Computed values

Compound & Symmetry & Theory & Result \\
\hline
RuTi$_{2}$O$_{6}$ & P4$_{2}$/mnm & DFT-r2SCAN & mass density 5.13 g/cm^3; energy relative to the most stable decomposition products 58 meV atom⁻¹; atomization energy per atom 6.19 eV/atom \\
CuCo2IrTe6 & P-31m & DFT-r2SCAN & mass density 8.59 g/cm^3; energy relative to the most stable decomposition products 66 meV atom⁻¹; atomization energy per atom 3.57 eV/atom; density of states at the Fermi energy 0.44 per eV per atom \\
Zn$_{2}$Ta$_{3}$N$_{2}$ & P6$_{3}$/mmc & DFT-r2SCAN & mass density 12.76 g/cm^3; atomization energy per atom 5.83 eV/atom; density of states at the Fermi energy 0.479 per eV per atom \\
Ca$_{2}$Sr$_{2}$BaSi$_{2}$N$_{6}$ & C2/c & DFT-r2SCAN & mass density 4.22 g/cm^3; energy relative to the most stable decomposition products 15 meV atom⁻¹; atomization energy per atom 4.94 eV/atom \\
Sc$_{3}$SbTe$_{3}$ & Pm$\bar{3}$m & r2SCAN+rVV10 & mass density 5.41 g/cm^3; energy relative to the most stable decomposition products 107 meV atom⁻¹; atomization energy per atom 4.52 eV/atom; density of states at the Fermi energy 0.21 per eV per atom \\
GeIr$_{2}$O$_{6}$ & Pmma & DFT-r2SCAN & mass density 9.95 g/cm^3; energy relative to the most stable decomposition products 44 meV atom⁻¹; atomization energy per atom 5.10 eV/atom; density of states at the Fermi energy 0.33 per eV per atom \\
Pd$_{2}$CaSi$_{2}$ & I4/mmm & DFT-r2SCAN & mass density 5.91 g/cm^3; energy relative to the most stable decomposition products -47 meV atom⁻¹; atomization energy per atom 4.74 eV/atom; density of states at the Fermi energy 0.51 per eV per atom \\
N$_{8}$H$_{31}$LiI$_{8}$O$_{32}$ & P1 & HSE06+D3 & mass density 3.08 g/cm^3 \\
MoTeO$_{6}$ & P2$_{1}$/c & r2SCAN+U & mass density 5.49 g/cm^3; energy relative to the most stable decomposition products 13 meV atom⁻¹ \\
Cu$_{2}$BiSr$_{2}$Ba$_{2}$RbO$_{8}$ & P$\bar{1}$ & DFT-r2SCAN & mass density 6.10 g/cm^3; energy relative to the most stable decomposition products 42 meV atom⁻¹; atomization energy per atom 4.59 eV/atom \\
Co$_{16}$MoO$_{37}$Te$_{7}$ & P1 & r2SCAN+U+rVV10 & mass density 5.63 g/cm^3; energy relative to the most stable decomposition products 27 meV atom⁻¹ \\
Sc4Hf3N8 & R-3m & DFT-r2SCAN & mass density 7.59 g/cm^3; atomization energy per atom 6.81 eV/atom; density of states at the Fermi energy 0.06 per eV per atom \\